HSE06 gives Ti on Si's site next to a vacancy of N in β-Si3N4 (space group P63/m) (charge -3, spin 1, on the N site with 3 Si at a mean 1.74 Å, about Cs symmetry) (remark: the ground state is unsure) a net spin on all the N atoms of 0.32 electrons, a net spin on all the Si atoms of 0.39 electrons and a net spin on all the Ti atoms of 1.30 electrons.